Formula  Space group  Case  Method  dNN(Ge), bulk, q = +1 [Å]  Löwdin charge of Ge in the bulk, charge state +1 [e]
cubic BAs  F-43m  Ge_B at the B core of the 90° Shockley partial dislocation, Burgers vector 1/6⟨112⟩, line along ⟨110⟩, glide plane (111), core structure: glide set, with the double-period reconstruction, one defect per 13.5 Å of line  r2SCAN meta-GGA  2.32  0.14